When the acetylacetonate complex Al(acac)I2 adsorbed on the Al-terminated (100) surface of NiAl (acac: acetylacetonate) is calculated with r²SCAN+rVV10//rev-vdW-DF2 (remark: the same calculation in rev-vdW-DF2 missed its lab check on binding energies), the Gibbs free energy change on adsorption (harmonic) at 200 °C and 10 Pa is -2.54 eV, the Gibbs free energy change on adsorption (harmonic) at 300 °C and 10 Pa is -2.22 eV and the Gibbs free energy change on adsorption (harmonic) at 400 °C and 10 Pa is -1.91 eV.